With DFT (r2SCAN), we obtain for SrNbNiAs2 (I-4m2) an average imaginary part of the interband relative permittivity (800–2500 nm) of 10. Calculations on the Sc-Cu-Au compound Sc3Cu2Au (P4/mmm) with DFT (r2SCAN) yield a PDOS(EF) of scandium 3d orbitals per eV per atom of Sc of 0.76, a PDOS(EF) of copper 3d orbitals per eV per atom of Cu of 0.11 and a PDOS(EF) of gold 5d orbitals per eV per atom of Au of 0.084. Calculations on the magnesium iridium palladium boride MgIrPd2B (P4/mmm) with DFT (r2SCAN) yield an average Bader charge of Mg of 1.64 e, an average Bader charge of Ir of -0.89 e, an average Bader charge of Pd of -0.43 e and an average Bader charge of B of 0.12 e. Calculations on the titanium niobium silicide Ti2NbSi2 (P4/mbm) with DFT (r2SCAN) yield an average Bader charge of Ti of 1.23 e, an average Bader charge of Nb of 0.37 e and an average Bader charge of Si of -1.42 e.